Within r2SCAN+rVV10, the reaction [C9H15N2]* + HfCl4 → Cl* + [C9H15N2]HfCl3* at a full inhibitor layer of 1,3-diisopropylimidazol-2-ylidene (bound by IiPr → C9H15N2* + ½ H2; 1.9 per nm²) on bare Ru(0001) slab (A = 1.57 nm² per cell) is found to have a partial charge of the reacting Ru atom at the transition state from Bader analysis of 0.05 e, a partial charge of the reacting N atom at the transition state from Bader analysis of -1.10 e, a partial charge of the reacting Hf atom at the transition state from Bader analysis of 2.41 e and a partial charge of the reacting Cl atom at the transition state from Bader analysis of -0.69 e.